F at the Σ17 (410)[001] symmetric tilt grain boundary in fcc Cu, substituting on the most compressed Cu site, one solute atom per 0.79 nm² / r2SCAN (remark: this method missed its lab check) / energy of the segregated solute minus that of the solute on a substitutional site in bulk Cu: -0.72 eV